Calculations on a nitrogen dangling bond with two Ga neighbours and one Al neighbour plus an added F atom, near the interface of Si3N4 grown on the polar faces of Al0.25Ga0.75N (d = 1.1 Å into Al0.25Ga0.75N, interface 2: N-polar Al0.25Ga0.75N(000-1)/Si3N4) with HSE06 hybrid DFT (remark: one site in one model; a lower structure may be missing; the passivant doesn't stay bonded at the defect; the defect moves or rebonds away from this site; a nearby site is lower; a lower state of another sort isn't counted; its depth differs with its charge; this method missed its lab check) yield a (0/-1) charge transition level above the VBM of Al0.25Ga0.75N of 1.28 eV.
With HSE06 hybrid DFT, we obtain for a V_N–F pair near the Al2O3/Al0.25Ga0.75N(0001) heterointerface (d = 1.5 Å into Al0.25Ga0.75N, interface 1: Ga-polar Al0.25Ga0.75N(0001)/Al2O3) (remark: one site in one model; this method missed its lab check) a (+2/0) charge transition level above the VBM of Al0.25Ga0.75N of 2.49 eV.
Calculations on an N dangling bond (backed by three Ga) with added F near the interface of SiO2 on the polar faces of Al0.25Ga0.75N (1.1 Å into the Al0.25Ga0.75N from interface 2, the N face, (000-1), of Al0.25Ga0.75N against SiO2) with HSE06 hybrid DFT (remark: one site in one model; a metastable level; a lower structure may be missing; the carrier is trapped on other atoms nearby; this method missed its lab check) yield a (+1/0) charge transition level above the VBM of Al0.25Ga0.75N of 0.77 eV.